Calculations on F_O in tungsten(VI) oxide (WO₃) [P-42₁m, #113] (Wyck. 4e, frac. coords 0.24 0.74 0.51, defect's lowest-energy growth limit) with r²SCAN with HSE06 band edges (remark: further charges may be stable; The perfect crystal gains by a distortion that a defect or a carrier set off in another calculation, so it is probably unstable at 0 K, and these numbers are for the undistorted form; Its formation energy is below zero at every Fermi level, so either the crystal takes up this defect in bulk, or a competing phase that would limit it isn't listed) yield a formation energy in the 0 charge state with the Fermi level at the valence band maximum of -0.17 eV.